Simulation summary

With HSE06, we obtain for PbS2 (Fd-3m) a lowest zone-centre optic mode frequency (negative when imaginary) of 34.02 1/cm. Calculations on Cu2ZnSnSe3Te (Cm, monoclinic) ((001) plane strained biaxially by -2.4%) with PET-MAD-S 1.6 (machine-learned potential) yield a lowest zone-centre optic mode frequency (negative when imaginary) of 57.10 1/cm. With PET-OMAD-S (machine-learned potential), we obtain for Ba2GaSbO6 (Fm-3m, cubic) a lowest zone-centre optic mode frequency (negative when imaginary) of 125.0 1/cm, a mean κ_lat (T = 300 K) of 5.588 W m-1 K-1 and an orientation-averaged phonon thermal conductivity at room temperature for isotopically pure material of 5.616 W m-1 K-1. Calculations on CdAs2PbO6 (R3, rhombohedral) with SevenNet-l3i5 (machine-learned potential) yield a lowest zone-centre optic mode frequency (negative when imaginary) of 38.25 1/cm. Calculations on RuCu (P4mm, tetragonal) with PET-OMat-S (machine-learned potential) yield a lowest zone-centre optic mode frequency (negative when imaginary) of 85.30 1/cm. With PBEsol, we obtain for Ga2PSb (P-4m2, tetragonal) a lowest zone-centre optic mode frequency (negative when imaginary) of 65.31 1/cm, a mean κ_lat (T = 300 K) of 22.86 W m-1 K-1, a 300 K lattice thermal conductivity (LTC) transverse to the c axis of 24.16 W m-1 K-1, a c-axis lattice thermal conductivity at room temperature of 20.25 W m-1 K-1 and an orientation-averaged phonon thermal conductivity at room temperature for isotopically pure material of 23.51 W m-1 K-1. With MACE-MPA-0 (machine-learned potential), we obtain for In3Ga2P3Sb2 (R3m) a lowest zone-centre optic mode frequency (negative when imaginary) of 22.49 1/cm. With r²SCAN, we obtain for Al4NAs3 (Amm2, orthorhombic) ((010) plane strained biaxially by +3%) a lowest zone-centre optic mode frequency (negative when imaginary) of -164.6 1/cm. With PET-OMat-S (machine-learned potential), we obtain for HfRu3N4 (Pm-3m, cubic) a lowest zone-centre optic mode frequency (negative when imaginary) of -397.1 1/cm. Calculations on Y2BiO2 (I4/mmm, tetragonal) (+4.5% axial strain in the [100] direction) with HISS yield a lowest zone-centre optic mode frequency (negative when imaginary) of 55.32 1/cm. With PBEsol, we obtain for MgAuO2 (C2/m, monoclinic) a lowest zone-centre optic mode frequency (negative when imaginary) of -104.1 1/cm. With HSE06, we obtain for In2Al2N3As (Pmm2, orthorhombic) (in the Ga2Al2N3As lattice) a lowest zone-centre optic mode frequency (negative when imaginary) of 46.33 1/cm.